CoMn2Ni4Pd (Pmmm), fixed Mn2PtPdNi4 cell by GGA-PBEsol -> avg. NN distance rNN 2.530 Å, average distance from the Co site to its 12 nearest neighbors 2.538 Å
platinum disulphide (PtS2) (P-3m1), under biaxial strain of +2% in the (0001) plane by MACE-MPA-0+D3(BJ) (machine-learned potential) -> frequency of the lowest Γ-point optical mode (negative values denote imaginary frequencies) 270.8 cm^-1
Hf2O9Pb3Sn (Pm) by r²SCAN -> atomic volume 14.1 Å^3/atom
O6PbSr2Ti (P4/mmm) by GGA-PBE -> atomic volume 14.2 Å^3/atom
Hf3N8Sn3 (P-6), at a pressure of 10 GPa by GLLB-SC -> theoretical minimum direct energy gap 2.258 eV
HfN6Ti2Zr3 (P-3m1) by GGA-PBEsol -> electronic DOS in a window of about ±0.4 eV centered on the Fermi energy 0.341 states/eV per atom
CoFe2Ni4Pd (Pmmm) by GGA-PBEsol -> electronic DOS in a window of about ±0.2 eV centered on the Fermi energy 0.624 states/eV per atom, spin polarization around the Fermi energy -53.34 %, max. atomic spin moment ms 2.859 μB
AlAsInP (R3m), under biaxial strain of +2% in the (0001) plane by GGA-PBEsol -> cell parameter a 4.154 Å, c lattice constant 19.86 Å, density 4.157 g/cm^3, avg. NN distance rNN 2.482 Å, shortest center-to-vertex distance in the Al coordination polyhedron 2.445 Å, largest Al–ligand distance in the first coordination shell 2.484 Å